{"compound": "clean copper (111) versus OH-terminated amorphous SiO₂ (4.1 OH/nm²)", "system": "initial uptake of HfCl4 after the inhibitor benzotriazole (100 Pa; a layer with a one-molecule gap in each cell wherever it stays), p_precursor = 10 Pa", "method": "transition-state theory on rev-vdW-DF2//r2SCAN+rVV10 (no better than guessing on published processes)", "remark": "this method missed its lab check on sticking probabilities; first steps on ideal surfaces, not a film's selectivity; one patch of a glass that a learned potential made; the limits are for a further step that takes 1 s or no time; the slab has a lower form; this approach missed its lab check on selectivity; uptake on Cu(111) may be too high; uptake on SiO2 may be too low", "lower limit of log_10[R_uptake(Cu(111))/R_uptake(SiO₂)] at 150 °C": -17.0, "lower limit of log_10[R_uptake(Cu(111))/R_uptake(SiO₂)] at 250 °C": -13.1, "lower limit of log_10[R_uptake(Cu(111))/R_uptake(SiO₂)] at 350 °C": -12.9, "upper limit of log10 of the uptake rate on Cu(111) over that on SiO₂ at 150 °C": -3.1, "upper limit of log10 of the uptake rate on Cu(111) over that on SiO₂ at 250 °C": -2.4, "upper limit of log10 of the uptake rate on Cu(111) over that on SiO₂ at 350 °C": -2.0}